DFT results

Calculations on Ca4CrSe5 [C2/m] with r²SCAN+rVV10 yield a density of 4.15 g/cm³, an energy above competing phases of 58 meV/atom and a cohesive energy of 4.57 eV/atom.
Calculations on NiNbF6 [R-3] with GGA-PBE yield a volume of 15 Å³/atom.
With r²SCAN+rVV10, we obtain for MgZnTe2 [Pna21] a volume of 31 Å³/atom.
Calculations on ScNa3O3 [C2/m] with r²SCAN yield a formation energy of -2.2 eV/atom.
Calculations on Fe3Tl4Cl12 [I4/mmm] with r²SCAN+U+rVV10 fit to orders, mean field yield a mean-field Néel temperature by the fit to orders of 627 K.
With GGA-PBE, we obtain for GaBN2 [I-42d] a bulk modulus of 253 GPa.
With r²SCAN, we obtain for Cs3TeI [R3c] a calculated band gap of 1.8 eV.
With r²SCAN+rVV10, we obtain for ThP2O7 [C2/c] a formation energy of -3.0 eV/atom.